Computed values

Q: What does GFN1-xTB (tight binding) give for Al$_{2}$GaAs$_{3}$ in P3m1 (remark: without LO-TO splitting)?
A: The highest-frequency Γ mode without LO–TO splitting is 349 1/cm.

Q: What does r²SCAN give for ordered Ba$_{0.5}$Ca$_{0.5}$TiO$_{3}$ in Pmm2 (uniaxial [010] strain of +4.5%, laterally clamped)?
A: The average distance from each atom to its closest neighbor is 2.054 angstrom, the distance from oxygen to the closest atom in its first coordination shell is 1.816 angstrom and the distance from O to its farthest first-shell neighbor is 2.115 angstrom.

Q: What does GGA-PBEsol give for perovskite-type Rh$_{3}$YB?
A: The formation energy is -0.8 eV per atom.

Task: estimate the GGA-PBEsol result for MnVAsPb in P3m1.
Answer: atomic volume 17 A^3/atom

Task: estimate the MACE-MPA-0 (machine-learned potential) result for NiPtPd in P3m1.
Answer: Hill shear modulus 70.48 GPa, E$_{VRH}$ 189.2 GPa, elastic tensor component C$_{11}$ 315.7 GPa, elastic tensor component C$_{12}$ 154.0 GPa, elastic tensor component C$_{13}$ 136.0 GPa and elastic tensor component C$_{33}$ 315.7 GPa

Q: What does PET-MAD-S 1.6 (machine-learned potential) give for Sc4N3F3 in C2 (-1% uniaxial strain along [100])?
A: The strain energy per atom is 0.463 meV per atom and the σ$_{uniaxial}$ (tensile > 0) is -1.120 GPa.

Task: estimate the PBE+D3 result for Bi2Al4O9 in Pbam (+2.25% shear strain between [001] and [010]).
Answer: calculated band gap 2.7 eV

Q: What does GGA-PBE give for CuPt-ordered InP$_{0.5}$As$_{0.5}$ (biaxial ε$_{∥}$ = -1.5%, (0001) plane)?
A: The a-axis length is 4.219 angstrom, the unit-cell edge length c is 21.18 angstrom, the density is 5.118 g cm⁻³, the average distance from each atom to its closest neighbor is 2.588 angstrom, the distance from phosphorus to the closest atom in its first coordination shell is 2.575 angstrom and the distance from P to its farthest first-shell neighbor is 2.580 angstrom.

Task: estimate the LDA result for TiSnTe$_{4}$ in P$\bar{3}$m1 (P = 4.5 GPa).
Answer: N(E) within ~0.2 eV of E$_{F}$ 0.568 states/eV per atom

Q: What does PET-OMat-S (machine-learned potential) give for ordered AlAs$_{0.5}$Sb$_{0.5}$ in P3m1?
A: The formation energy is -0.3 eV per atom.

Task: estimate the GGA-PBE result for TiSnPb$_{2}$O$_{6}$ in R3m.
Answer: harmonic mean of the directional hole effective masses 0.881 m_0

Task: estimate the PW91 result for HgTi$_{2}$N$_{2}$ in P4mm (remark: doubtful: it includes the strain energy of another functional's geometry).
Answer: formation energy -0.8 eV per atom